Simulation summary

compound; symmetry; method; overall share of the valence edge's spins on one axis in r2SCAN [%]; spin splitting at the conduction edge in r2SCAN [meV]; linear coefficient of the conduction edge's spin splitting in r2SCAN [eV Å]; share of Rashba's pattern in the conduction edge's spins in r2SCAN [%]; valley splitting of the valence edge in r2SCAN [meV]
MgCd2ZnSe4; I-4; r2SCAN with spin-orbit coupling; 50; 0.000; 0.01; 0.00; 0.000